Computed values

Task: estimate the LDA on r2SCAN+rVV10 geometries result for a (001)-oriented SrNbO3/P4mm-KNbO3/SrNbO3 heterostructure with SrO-terminated electrodes under short-circuit boundary conditions (17 cation planes thick, ending in NbO2, cubic perovskite SrNbO3 strained to fit the film, started as one domain, polarity named as it started) (remark: the same calculation in HSE06 missed its lab check; the film split into two opposed domains, so its polarization and field are only means; sensitive to the k-mesh; carriers spilled into the film in r2SCAN+rVV10, so barriers and fields reflect a pinned band edge, not the interface; rough, as the potential in the film isn't linear).
Answer: Schottky barrier for electrons Φ_Bn (P away from the contact) -0.52 eV, electron barrier height for polarization directed toward the interface -0.42 eV, p-type Schottky barrier with polarisation pointing away from the interface 2.02 eV and hole barrier height for polarization directed toward the interface 1.92 eV

Q: What does rev-vdW-DF2 give for a cluster of 4 Co atoms on the bare monoclinic ZrO2(-111) surface (most stable configuration found, no reaction with the surface) (remark: the same calculation in r2SCAN+rVV10 missed its lab check)?
A: The ΔE per atom relative to bulk metal is 1.90 eV, the per-atom atomisation energy of the adsorbed cluster into gas-phase atoms, leaving the clean slab is 3.27 eV and the binding energy relative to separate adsorbed clusters of 2 and 2 atoms (positive if bound) is 2.20 eV.

Task: estimate the harmonic transition-state theory on rev-vdW-DF2 result for the surface step SiI2CH3* → CH3* + SiI2* on silicon/titanium-terminated C54-TiSi2(131), cell axes a < b < c (remark: this method missed its lab check on barriers; only an estimate, as no saddle converged).
Answer: 200 °C forward rate constant, log10(k/s⁻¹) -1.5, 300 °C forward rate constant, log10(k/s⁻¹) 1.1, 400 °C forward rate constant, log10(k/s⁻¹) 2.9 and log10 of the reverse rate coefficient in s⁻¹ per surface site at 300 °C, for unit coverages of the reacting species 8.0

Q: What does r2SCAN+rVV10 give for the reaction Sn-O + NH3 → Sn-NH2 + H-O of one molecule with one Sn-O bond in SnO2 in non-crystalline form (single site chosen for a low-energy product: bond length 2.04 Å, Sn under attack with 6 O neighbors, departing O with 2 Sn neighbors and a bond angle of 141°) (remark: this method missed its lab check on reaction energies; a learned potential made the glass; other bonds change too; the search is unsure in glasses with a metal)?
A: The Δ_rG at 25 °C and gas partial pressures of 1 bar each is -0.31 eV, the Δ_rG at 400 °C and gas partial pressures of 1 bar each is 0.39 eV and the Δ_rG at 900 °C and gas partial pressures of 1 bar each is 1.31 eV.

Task: estimate the r2SCAN ΔSCF on r2SCAN+rVV10 geometries result for an S atom (bonded to 4 F) of intact adsorbed SF4 on amorphous HfO2 with 6.7 OH per nm² (coverage 0.84 per nm²) (remark: not checked against measurements; one small patch, and a learned potential made the glass).
Answer: S 2p3/2 BE shift, initial-state part (reference: S bonded to 4 F in gas-phase SF4) -0.01 eV

Task: estimate the hybrid DFT (HSE06) result for a single silicon vacancy near the boundary between SiO2 and (001) Si0.75Ge0.25 epitaxially strained to Si (3.5 angstroms inside the Si0.75Ge0.25 from interface 1, at a site with 1 Ge and 3 Si bonds) (remark: one site in one model; one charge is only metastable; a nearby site is lower; a lower state of another sort isn't counted; includes a wider rearrangement of the stack; this method missed its lab check).
Answer: thermodynamic charge transition level ε(+1/0) referenced to the Si0.75Ge0.25 valence band maximum -0.38 eV, energy from the +1/0 defect transition level up to the Si0.75Ge0.25 CBM 1.29 eV, (+1/0) charge transition level above the VBM of amorphous SiO2 3.36 eV and depth of the (+1/0) defect level below the conduction band edge of amorphous SiO2 4.12 eV

Task: estimate the DFT (r2SCAN) result for a Zn atom (bonded to 3 O; to 4 O without the defect; 3.47 Å from the defect) at an O vacancy with one H 2.6 Å away (charge -1; as H on metal; the missing O was bonded to 3 In; the metals nearest to the vacant site are In at 1.9 Å, In at 2.2 Å, In at 2.3 Å, In at 2.9 Å and Zn at 3.2 Å) in amorphous mixed oxide of indium, gallium and zinc in the atomic proportions 10:1:1 (remark: not checked against measurements; a learned potential made the glass; it may ionize in a larger cell; metals trap two of the electrons, and in HSE06 such forms are almost never as stable as charge +1; without the cell's charged background, about 0.2 eV higher per unit of positive charge; with the core hole its sign may differ).
Answer: initial-state contribution to the Zn 1s binding energy shift from the average over Zn atoms in the defect-free film 0.36 eV and initial-state chemical shift of the Zn 1s XPS binding energy from the same atom's defect-free value 0.10 eV

Q: What does r2SCAN-D4/SMD//B3LYP-D4 give for aqueous Si-F bond hydrolysis in the halogen-etched Si model cluster Si(SiH3)3-F (in neat water with 6 additional explicit waters, associative route) (remark: this method missed its lab check)?
A: The Gibbs free energy of the intermediate (adduct) relative to the separated reactants at 25 °C is 51.9 kJ mol⁻¹.

Task: estimate the rev-vdW-DF2 with HSE06 band edges result for As on Cd's site in zinc-blende CdTe in F-43m (with the pure elements as reservoirs) (remark: not checked against measurements).
Answer: defect formation energy at mid-gap 1.77 eV and lowest-formation-energy charge state at midgap 1 e

Task: estimate the hybrid DFT (HSE06) result for the Be–Ca complex (BeGa–CaGa) in monoclinic gallium(III) oxide (most stable geometry for each charge state) (remark: not checked against measurements).
Answer: formation energy change ΔE_form of the defect in charge state 0 for a -1.5% hydrostatic change in cell volume 122 meV, formation energy change ΔE_form of the defect in charge state 0 for a +1.5% hydrostatic change in cell volume -134 meV, change in defect formation energy at -2% biaxial strain in the (001) plane for charge state 0 312 meV, change in defect formation energy at +2% biaxial strain in the (001) plane for charge state 0 -390 meV, ΔE^f (q = 0, σ ∥ [100], ε = -1%) 74 meV and ΔE^f (q = 0, σ ∥ [100], ε = +1%) -81 meV

Q: What does DFT (r2SCAN) give for zirconium solute at the Σ7 CSL symmetric tilt boundary (321)[-111] in fcc rhodium (solute swapped for a Rh atom 1.4 Å from the plane of the boundary, one per 0.81 nm² of boundary area) (remark: this method missed its lab check)?
A: The E_seg relative to a substitutional site in bulk Rh (negative if bound) is -0.09 eV.

Task: estimate the optB88-vdW//rev-vdW-DF2 result for the reaction Ir(hfac)(CO)2(g) + 1/2 Si2H6(g) → Ir(s) + SiH3OC(CF3)(CHC(CF3)(O))(g) + 2 CO(g) (hfac: hexafluoroacetylacetonate) (remark: this method missed its lab check, putting depositions too far uphill).
Answer: E_elec(products) − E_elec(reactants) 0.81 eV, reaction free energy at 200 °C with each gas at 1 bar -0.39 eV, reaction free energy at 300 °C with each gas at 1 bar -0.63 eV and reaction free energy at 400 °C with each gas at 1 bar -0.86 eV

Task: estimate the DFT (r2SCAN) result for Cl on O's site in amorphous In-Ga-Zn oxide (In:Ga:Zn = 1:2:1) (at an O site originally bonded to Zn at 1.93 Å, Zn at 1.94 Å, Zn at 2.01 Å, Ga at 2.02 Å) (remark: a learned potential made the glass; not checked against measurements; one site in one model).
Answer: Fermi level, counted upwards from the conduction band minimum, at which the ion takes two electrons and parts into a neutral O vacancy and a distant ion (charge +1) 1.17 eV

Task: estimate the r2SCAN with a full core hole result for an O atom (neighbours In at 2.07 Å (which has 5 O), In at 2.13 Å (6 O), In at 2.15 Å (5 O)) in low-density a-InGaZnO4 model with ρ = 5.24 g·cm⁻³ (defect-free, melt-quenched sample 6, broadened by 1 eV, energy scale aligned to the experimental peak of ZnO) (remark: not checked against measurements; a learned potential made the glass).
Answer: O K-edge XANES peak height (absolute cross section, peak 1 of 5) 0.98 Mb, X-ray absorption cross-section σ at the 2nd of 5 O K-edge peaks 0.67 Mb, oxygen K-edge X-ray absorption cross section at peak 3 of 5 0.71 Mb, peak absorption cross section σ_peak at the oxygen K edge (4th peak out of 5) 0.59 Mb and peak absorption cross section σ_peak at the oxygen K edge (5th peak out of 5) 0.40 Mb

Q: What does r2SCAN + one-dimensional multiphonon theory with HSE06 coupling give for a Sn-on-La substitution (SnLa) in hexagonal lanthana (total spin moment of 1 μB in the -2 charge state and 0 μB in the -3 charge state) (remark: one charge is never the lowest (negative U); the same atoms are lower as another defect; such values missed their lab check badly, and real capture can be far faster)?
A: The σ_n(T = 300 K) for direct multiphonon capture of an electron at a defect of charge -2 is 1.3e-17 cm².

Q: What does G0W0@ωB97X-D3(BJ)//ωB97X-D3(BJ) give for gaseous Mo(EtCp)(NO) (name: (ethylcyclopentadienyl)(nitrosyl)molybdenum) (remark: not checked against measurements; a ground state's spin is unsure)?
A: The binding energy of occupied level 19 counted down from the HOMO, degenerate levels counted once is 15.1 eV, the binding energy of occupied level 20 counted down from the HOMO, degenerate levels counted once is 15.4 eV, the binding energy of occupied level 21 counted down from the HOMO, degenerate levels counted once is 15.4 eV, the binding energy of occupied level 22 counted down from the HOMO, degenerate levels counted once is 17.0 eV, the binding energy of occupied level 23 counted down from the HOMO, degenerate levels counted once is 18.0 eV and the binding energy of occupied level 24 counted down from the HOMO, degenerate levels counted once is 18.3 eV.